Cs2YAuBi2 (space group Ibam)
functional: r²SCAN
total magnetic moment per atom: 0.0 μB per atom

Rb3LuGe2O7 (space group P63/mmc)
functional: r²SCANh
E_f: -2.3 eV atom⁻¹

Na6Mg3CrSi2O12 (space group P1)
functional: r²SCAN+U
E_f: -2.6 eV atom⁻¹

Ti6O9(BO3)N (space group P-6)
functional: r²SCAN
V/N: 11 Å^3/atom

CoPtO3 (space group R-3)
functional: r²SCAN+U
G: 62 GPa
Young's modulus: 169 GPa

HfTeSe (space group P2/m)
functional: r²SCAN
theoretical density: 7.16 g cm⁻³
energy relative to competing phases: 11 meV atom⁻¹
D(E_F): 0.03 per eV per atom

YAG (Y3Al5O12)
functional: r²SCAN with the gap of HSE06, with independent particles
imaginary refractive index k of the film at 193 nm: 0.00
real part of the film's complex refractive index at 193 nm: 2.06

CdTe2 (space group Pa-3)
functional: r²SCAN
theoretical density: 6.48 g cm⁻³
energy relative to competing phases: 66 meV atom⁻¹
cohesive energy E_c: 2.18 eV atom⁻¹